Simulation summary

rhombohedral NiSnTe2 [R-3m] / DFT-r2SCAN / crystal density 7.479 g/cm^3 / avg. NN distance rNN 2.796 angstrom / a-axis length 4.019 angstrom / lattice parameter c 20.60 angstrom / average distance from the Ni site to its 6 nearest neighbors 2.692 angstrom
monoclinic VB2F8 [C2/m] / LDA+U / maximum spin magnetic moment on a single atom 2.646 μ_B
Zr2TaNb5S12 [P1] / TPSS (remark: doubtful: it includes the strain energy of another functional's geometry) / formation energy -1.1 eV atom⁻¹
MnAu2 [I4/mmm] / DFT-HSE06 / lowest optical-branch frequency at the BZ center (negative for an imaginary mode) 97.85 cm-1